[r²SCAN] MgZr5In6 (space group C2/m, No. 12): interband ε_2 at 3 eV = 16, interband ε_2 at 5 eV = 11